[PBE0-D3(BJ)//ωB97X-D3(BJ)] Al⁺ + Br + 2e⁻ channel of gas-phase AlBr electron ionization (remark: not checked against measurements): thermochemical threshold energy at 0 K = 10.53 eV
[LAK on r2SCAN geometries] amorphous oxide with a metal composition of In:Ga:Zn = 3:1:1, O atom (bonded to 1 In, 1 Ga and 1 Zn; 2.96 Å from the defect) at interstitial H (charge -1; as a hydroxyl; nearest metals Zn at 2.5 Å, Ga at 2.5 Å, Zn at 2.5 Å, In at 2.6 Å and In at 2.8 Å) (remark: such values missed their lab check; a learned potential made the glass; it may ionize in a larger cell; metals trap two of the electrons, and in HSE06 such forms are almost never as stable as charge +1; includes a lasting rearrangement of the glass): quadrupole coupling C_Q of ¹⁷O = 4.34 MHz